Calculated properties

compound; space group; system; functional; remark; result
wurtzite AlN; P63mc; Zn on Al's site next to a vacancy of N, in its lowest form at each charge; DD-r2SCAN; not checked against measurements; "lowest principal value of the elastic dipole tensor for q = +2, E_F = E_VBM (positive = expansive) 7.1 eV; middle of the three eigenvalues of the elastic dipole P, charge state q = +2, Fermi level pinned at the VBM, P > 0 for expansion 9.5 eV; highest principal component of the elastic dipole tensor, P_max (charge state +2, Fermi level at the valence band maximum, positive for expansion of the host) 22.9 eV"
beta-Ga2O3; C2/m; F on O's site next to a vacancy of Ga, charge -1, spin 1/2, on the Ga site with 4 O at a mean 1.84 Å and the O site with 3 Ga at a mean 1.91 Å, about Cs symmetry, nucleus: F with 2 Ga at 1.95 to 1.96 Å, part of the defect, 6.31 Å from the atom with the most spin; PBEsol on HSE06 geometries; in a test radical the isotropic part was over 25% off the all-electron value; "a_iso(¹⁹F) 1.17 MHz; axial component b of the fluorine-19 hyperfine interaction (A∥ = a_iso + 2b) -0.31 MHz"
cubic aluminum; Fm-3m, #225; suspended 1.28 nm diameter [110]-oriented nanowire, 23 atoms/cell; RPBE on rescaled r2SCAN geometries; not checked against measurements; "E − E_bulk per atom at 0 K 0.280 eV/atom; (E − E_bulk)/A at 0 K (A the nominal surface area) 0.87 J m-2"
gas-phase reaction TiBr4 + H2 → TiHBr3 + HBr; -; -; PBE0-D3(BJ); not checked against measurements; "298 K reaction enthalpy 167.4 kJ/mol; molar reaction entropy Δ_rS_m at 298 K and 1 bar 46 J/(mol K)"
gas-phase dissociative electron attachment e⁻ + Ta(OMe)2 → Ta(OMe) + OCH3⁻; -; -; CCSD(T)//ωB97X-D3(BJ); "not checked against measurements; a ground state's spin is unsure; spin-contaminated"; minimum energy thermochemically required for the reaction at 0 K 3.93 eV
gas-phase reaction In(acac) → In + acac; -; acac: acetylacetonato; a collision-limit estimate on ωB97M(2)//PBE0-D3(BJ); "not checked against measurements; spin-orbit coupling is treated only roughly"; "upper bound on log10(k∞/s⁻¹) at 200 °C -24.7; upper bound on log10(k∞/s⁻¹) at 300 °C -17.5; upper bound on log10(k∞/s⁻¹) at 400 °C -12.3"
gas-phase reaction SbH2(vinyl) → SbH + C2H4; -; -; transition-state theory on r2SCAN-D4//PBE0-D3(BJ); "not checked against measurements; the products need a change of spin"; "log10 of the HPL rate constant k∞ in s⁻¹ at 200 °C -0.5; log10 of the HPL rate constant k∞ in s⁻¹ at 300 °C 1.9; log10 of the HPL rate constant k∞ in s⁻¹ at 400 °C 3.6"
low quartz (silica); -; carbon–gallium defect pair (C(O)–Ga(Si)), charge 0, spin 1/2, about C1 symmetry, nucleus: Si with 4 O at 1.61 to 1.64 Å, 2.91 Å from the atom with the most spin; PBEsol on HSE06 geometries; the isotropic part lacks core polarization; "A_iso(²⁹Si) -18.5 MHz; ²⁹Si dipolar hyperfine coupling T (A∥ = a_iso + 2T) -2.56 MHz"
gas-phase ion-pair formation e⁻ + Co(tmeda) → Co⁻ + tmeda⁺ + e⁻; -; tmeda: tetramethylethylenediamine; ωB97M-V//ωB97X-D3(BJ); "not checked against measurements; far from the other functionals; a ground state's spin is unsure"; minimum energy thermochemically required for the reaction at 0 K 7.27 eV
Al3O3N with an amorphous structure; -; reaction Al-O + H2O → Al-OH + H-O of one molecule with one Al-O bond, one site chosen for a low TS energy: bond length 1.74 Å, Al under attack bound to 3 O and 1 N, departing O bound to 3 Al at 117° and 126° from the bond; r2SCAN on r2SCAN+rVV10 geometries; "not checked against measurements; a learned potential made the glass; other bonds change too; the search is unsure in glasses with a metal"; energy of the molecular precursor state relative to the gas-phase molecule plus the empty glass -0.21 eV
clean Cu(111); -; "HfCl4 adsorbed on a full inhibitor layer of butyl(dimethylamino)dimethylsilane (bound by SiMe2(nBu)(NMe2) → SiC8H20N* + ½ H2; 1.3 per nm²), surface cell area 1.48 nm²"; transition-state theory on r2SCAN+rVV10; "not checked against measurements; it binds more strongly between the inhibitors; rates may be too high at low temperature; with estimated vibrations"; "Arrhenius parameter E_a of molecular desorption at 250 °C 0.45 eV; log10 of the prefactor of molecular desorption in s⁻¹ at 250 °C 16.5; log10 of the molecular desorption rate constant in s⁻¹ at 150 °C 11.1; log10 of the molecular desorption rate constant in s⁻¹ at 250 °C 12.1; log10 of the molecular desorption rate constant in s⁻¹ at 350 °C 12.8"
electron-induced heterolytic dissociation Mo(CO)2(PF3) → Mo(CO)(PF3)⁻ + CO⁺ in the gas phase; -; -; PBE0-D3(BJ)//ωB97X-D3(BJ); not checked against measurements; minimum energy thermochemically required for the reaction at 0 K 15.27 eV
gallium nitride; -; nitrogen on the gallium site, charge +3, spin 1/2, about Cs symmetry, nucleus: Ga with 4 N at 1.93 to 1.95 Å, 1.95 Å from the atom with the most spin; r2SCAN on HSE06 geometries; "the isotropic part lacks core polarization; in a test radical the isotropic part was over 25% off the all-electron value"; "Fermi contact term for ⁶⁹Ga -102 MHz; b(⁶⁹Ga) (axial hf term, A∥ = a + 2b) 3.40 MHz"
a-HfO2 slab with 6.7 surface OH per nm²; -; "tricarbonyl(trimethylenemethane)ruthenium adsorbed on a full inhibitor layer of (dimethylamino)trimethylsilane (bound by SiMe3(NMe2) + H* → SiC3H9* + C2H7N; 2.5 per nm²), surface cell area 1.19 nm²"; r2SCAN+rVV10; one patch of a glass that a learned potential made; "nearest-neighbour distance from the molecule's C to surface H 2.61 angstrom; precursor Ru height above the top non-hydrogen atom of the undisturbed layer 0.2 angstrom; net QTAIM (Bader) charge of the adsorbed species -0.01 e"
gaseous SiHI2⁻; -; singlet, anion of: diiodosilyl radical; ωB97X-D3(BJ); -; ZPVE 0.253 eV
Si2N2O; Cmc21; P on Si's site, charge +1; r2SCAN meta-GGA; -; "O Bader charge (one atom, 1.6 Å from the defect center) -1.60 e; average Bader charge of 3 N atoms 1.6 Å from the defect center -2.23 e; average Bader charge of 2 Si atoms 2.9 Å from the defect center 3.13 e; average Bader charge of 4 Si atoms 3.0 Å from the defect center 3.13 e; Si Bader charge (one atom, 3.2 Å from the defect center) 3.12 e; average Bader charge of 2 N atoms 3.2 Å from the defect center -2.31 e"
Au5 cluster adsorbed on the bare TiN(111) surface with Ti termination; -; without surface reaction; r2SCAN+rVV10; "this method missed its lab check; the slab's magnetism may be an artefact"; energy of the heaped or upright form less the flat-lying form 1.18 eV
a-Si:H with C_H = 10 at.% (simulation cell: H12Si108); -; one triplet O2 molecule, guest in the most stable position of one cell, its centre 2.22 Å from the nearest atom of the empty glass, nearest guest–host pair O–H at 2.35 Å; rev-vdW-DF2 on r2SCAN+rVV10 geometries; "not checked against measurements; a learned potential made the glass; the search can miss sites where the gas takes an electron or reacts; for the intact gas, which may also react with the glass"; ΔE_sol (free gas → dissolved state, negative if exothermic) -0.09 eV
tetragonal (P42/nmc) Hf0.5Zr0.5O2 doped with 12.5 at.% Ti (cation basis); -; ε_xx = ε_yy = 0% referred to the polar phase's (111) plane, this phase's own lowest-energy orientation, one SQS realization, Hf14Zr14Ti4O64; r2SCAN+rVV10; the tetragonal cell is distorted, and is tetragonal only on average; "mean BEC of Ti 5.32 e; mean BEC of Hf 5.33 e; mean BEC of Zr 5.40 e; mean BEC of O -2.68 e"
reaction HCl* → Cl* + H* on Al/Sc-terminated Al3Sc(111) precovered with 8.6 Cl per nm²; -; supercell area of 1.16 nm²; RPBE//rev-vdW-DF2; not checked against measurements; surface reaction energy ΔE, each adsorbate in its own cell -0.82 eV
extra La atom in phosphosilicate glass with one P to eight Si; -; averaged over the lowest-energy site in each cell; r2SCAN+rVV10 on r2SCAN geometries; "not checked against measurements; the glass is a bond-switching model"; "ε(3+/+) − E_v 2.01 eV; ε(+/0) − E_v 4.04 eV"
F on O's site in amorphous Ga-Zn oxide (Ga:Zn = 2:1); -; at an O site originally bonded to Ga at 1.82 Å, Ga at 1.84 Å, Zn at 1.95 Å; HSE06 (relaxed in HSE06); "a learned potential made the glass; not checked against measurements; one site in one model; includes a lasting rearrangement of the glass"; E_c − ε(+/−) -0.35 eV
Σ67 (776)[1-10] symmetric tilt grain boundary in bcc Ta; -; -; DFT (PBEsol); "not checked against measurements; may depend on the cell's size"; work of separation (W_sep) 4.49 J m-2
CCN* dissociation to CN* and C* over Si-terminated tetragonal WSi2 (112); -; -; harmonic transition-state theory on RPBE//rev-vdW-DF2; the surface itself rearranges; log10 of the reverse rate coefficient in s⁻¹ per surface site at 300 °C, for unit coverages of the reacting species 3.3